Calculated properties

WReS₂Te₂ in P3m1 | PET-OMAD-S (machine-learned potential) (remark: doubtful: it includes the strain energy of another functional's geometry) | formation energy: -0.23 eV/atom